Calculated properties

We ran DD-PBE0 on HSE06 geometries on the Sn_Hf–Sc_Hf complex in m-HfO2 (charge 0, spin 1/2, about C1 symmetry, nucleus: Hf with 7 O at 2.04 to 2.23 Å, 2.23 Å from the atom with the most spin) (remark: the isotropic part lacks core polarization) and found that its ¹⁷⁷Hf Fermi contact hyperfine interaction is -14.1 MHz and its ¹⁷⁷Hf anisotropic hyperfine parameter b (A∥ = a + 2b) is -0.66 MHz. We ran optB86b-vdW on r2SCAN geometries on vacancy-mediated Pd diffusion in Si2 Ti1 (Cmcm) (Ti-site substitution plus Ti vacancy, a < c < b cell convention) (remark: not checked against measurements) and found that its solute–vacancy binding energy (positive = attractive) is 0.21 eV.